r²SCAN+SOC run on Ti₅In intermetallic (#123) finished: formation energy = -0.1 eV atom⁻¹
optB86b-vdW run on InBiO₂ (indium bismuth oxide) (#166) finished: formation energy = -1.4 eV atom⁻¹
r2SCAN run on W₃Ta intermetallic (#223) finished: formation energy = 0.1 eV atom⁻¹
LDA run on Pb₂Zn₃S₃Se₂ (#160) (remark: doubtful: it includes the strain energy of another functional's geometry) finished: formation energy = -0.5 eV atom⁻¹
r²SCAN+SOC run on RuCu₅ intermetallic (#155) finished: formation energy = 0.2 eV atom⁻¹
r2SCAN run on TaCu₅Al₄ intermetallic (#123) finished: formation energy = -0.2 eV atom⁻¹
r²SCAN+D4 run on Hg₆S₅Se (#25) (remark: doubtful: it includes the strain energy of another functional's geometry) finished: formation energy = -0.2 eV atom⁻¹
r²SCAN+D3(BJ) run on Cd₃Hg₂Se₂Te₃ (#160) finished: formation energy = -0.4 eV atom⁻¹